Simulation summary

PBEsol run on CsCl-type ReTi finished: formation energy = -0.39 eV per atom
r2SCAN+rVV10 run on cadmium tin selenide Cd₁₄SnSe₁₆ (space group Cm) finished: lowest optical vibration at Γ = 29 cm⁻¹, highest vibration at Γ, with the longitudinal shift = 243 cm⁻¹
r2SCAN+rVV10 run on AlIn₂Mg₃P₃Se₃ (space group Pmn2₁) finished: electron mass in the lightest direction = 0.18 mₑ, electron mass in the heaviest direction = 0.21 mₑ, electrons' distance to the next band at their edge = 0.26 eV, electrons' least distance to the next band, among the states near their edge = 0.19 eV, distance from the electrons' edge to the other spin's = 0.00 eV, hole mass in the lightest direction = 0.20 mₑ
r2SCAN+U+rVV10 run on HO₅TiV (space group P2₁/c), (010) slab finished: surface energy = 0.42 J/m²
r2SCAN+rVV10 run on LiNbO3-type lithium metatantalate finished: density-of-states mass of the electrons = 4.48 mₑ, density-of-states mass of the holes = 7.33 mₑ, electrons' least distance to the next band, among the states near their edge = 0.00 eV, electron mass in the lightest direction = 0.85 mₑ, electron mass in the heaviest direction = 2.00 mₑ, distance from the electrons' edge to the other spin's = 0.00 eV
r²SCAN run on intermetallic TiAl₁₂ (space group Cmmm), (1131) slab (remark: on (1 13 1), next to Al and Ti) finished: barrier to splitting gaseous N2 in r2SCAN = 0.58 eV
r²SCAN run on As₄In₄TeZn (space group I4̄) finished: shear modulus = 27 GPa, Young's modulus = 70 GPa
an estimate of Ce³⁺'s light (r2SCAN+U ΔSCF and a learned potential's force constants) run on CaHf(PO4)2 (space group C2/m) finished: estimated Stokes shift of Ce³⁺ = 0.14 eV, estimated width of each of Ce³⁺'s two emission bands at 300 K = 154 meV
r2SCAN+rVV10 run on (NH₄)₂Cd(NH₃)₂(C₂O₄)Cl₂ (space group P2/c) finished: net magnetic moment = 0.00 μB per atom
r²SCAN run on scandium rhenium nitride ScRe₃N₆ (space group P6₃/mcm), Heᵢ defect finished: binding energy of one added He atom = -0.82 eV, volume that one added He atom takes up = 2.8 Å³, change of the cell's net moment with one He atom added = 0.00 μB
HSE06 run on rubidium cobalt oxide RbCoO₂ (space group I4̄2d) finished: computed band gap = 2.84 eV
r²SCAN run on Ta5Nb3C4 (space group P3m1) finished: resistivity times mean free path = 24.4 10⁻¹⁶ Ω m², resistivity times mean free path, along the best axis = 20.9 10⁻¹⁶ Ω m², resistivity times mean free path, along the worst axis = 26.7 10⁻¹⁶ Ω m², spin polarisation of the current, negative for the minority spin = 0.00 %